Computed values

WBSe [R-3m], start: HSE06 by G0W0 from HSE06 with spin-orbit coupling -> classification margin from one-shot GW 0.78 eV, E_inv (G0W0, negative for inverted bands) 0.78 eV
Cr3MoHf2 [R-3m], start: HSE06 by G0W0 from HSE06 with spin-orbit coupling -> classification margin from one-shot GW 0.03 eV, E_inv (G0W0, negative for inverted bands) -0.62 eV
La2Hg3Sn3 [Pmmm] by G0W0 from HSE06 with spin-orbit coupling -> classification margin from one-shot GW 0.12 eV
SnHf [P213] by G0W0 from HSE06 with spin-orbit coupling -> classification margin from one-shot GW 0.06 eV